## amorphous Si3N4 surface with 4.3 NH2 nm⁻² and 4.3 NH nm⁻², reaction N-H* + HfCl4 → N-HfCl3* + HCl at a full inhibitor layer of 2,2,6,6-tetramethyl-3,5-heptanedione (enol) (bound by Hthd + NH2* → C11H19O2* + NH3; 1.7 per nm²), supercell area of 1.16 nm²
r2SCAN+rVV10 results
remark: one patch of a glass that a learned potential made; the slab has a lower form
QTAIM charge of the reacting N atom at the transition state: -2.15 e
QTAIM charge of the reacting H atom at the transition state: 0.34 e
QTAIM charge of the reacting Hf atom at the transition state: 2.50 e
QTAIM charge of the reacting Cl atom at the transition state: -0.37 e